First-principles data

Formula	Space group	System	Functional	Remark	Result	experiment
MnO5Sr4	Pmmm	-	DFT (r2SCAN)	-	density 5.14 g/cm³; energy above competing phases 17 meV/atom; cohesive energy 5.23 eV/atom; states at Fermi level 0.08 per eV per atom	-
CdCsTe3Tm	Cmcm	-	DFT-PBE	4f levels left out	calculated band gap 1.56 eV	band gap = 2.01 eV (orthorhombic)
LiNa3O8S2	P-4	-	hybrid DFT (HSE06)	-	formation energy -1.88 eV per atom	-
lithium chloride (LiCl)	P63/mmc	-	r2SCAN0	-	calculated band gap 9.08 eV	LiCl (phase not stated): band gap = 9.4 eV (minimum gap)
Si3H3OBr7·H2O	P1	-	r2SCAN+D4	without LO-TO splitting	highest zone-center phonon 3785 cm⁻¹	-
AgGa3SiSe2	R3m	-	DFT-PBE	-	magnetic moment 0.00 μB per atom	-
FO5RbRu2	Cm	-	r2SCAN+rVV10	-	formation energy -1.43 eV per atom	-
BaFe2O4	Ama2	-	r2SCAN+U	-	formation energy -2.16 eV per atom	-
AuCsMnSe2	Cmme	-	hybrid DFT (HSE06)	-	calculated band gap 2.50 eV	-
NaCl-type SeZr	-	-	r2SCAN+rVV10	-	magnetic moment 0.00 μB per atom	-
Ni3SSe2	Cmcm	-	DFT (r2SCAN)	-	formation energy -0.38 eV per atom	-
CrO6RuSr2	P63mc	transition: Curie	r2SCAN linear response, mean field	-	mean-field Curie temperature by linear response 1117 K	-